Simulation summary

With vdW-DF-cx, we obtain for hexagonal CaGaNi2 (space group P63/mmc) a calculated energy band gap of 0.00 eV.
With HSE06, we obtain for the (100) facet of tetragonal CoPdSi (space group P4/nmm) (3.5 Å film) a calculated energy band gap of 0.00 eV.
With r2SCAN+D3(BJ)-ATM, we obtain for the (10-10) facet of D019 Ir3W (4.8 Å film) a calculated energy band gap of 0.00 eV.
Calculations on the (001) facet of monoclinic Ag2Au3Zn2 (space group C2/m) (18.9 Å film) with HISS yield a calculated energy band gap of 0.00 eV.